DFT results

When the reaction Rh(cod)(Cp)* → Rh(cod)* + (Cp)* on Rh(100) (cod: 1,5-cyclooctadiene) is calculated with r2SCAN+rVV10//rev-vdW-DF2 (remark: the same calculation in rev-vdW-DF2 missed its lab check; the path may rise further; only an estimate, as no saddle converged), the activation barrier relative to the adsorbed reactant is 0.73 eV and the transition-state energy relative to the gas-phase reactant is -1.68 eV.